Calculated properties

With PBE, we obtain for rhombohedral tetraaluminium tricarbide (+1% biaxial strain in the (0001) plane) an energy relative to the unstrained cell of 2.933 meV/atom and a mean in-plane stress, positive in tension of 3.996 GPa. Calculations on Cu (Fm-3m) (+3% uniaxial strain along [111], other dimensions held) with EAM (force field) yield an energy relative to the unstrained cell of 7.445 meV/atom and a uniaxial stress, positive in tension of 6.501 GPa.